According to DFT-r2SCAN, LaInSiS<sub>4</sub> (space group P2<sub>1</sub>, No. 4) has a net magnetic moment of 0.00 μB/atom.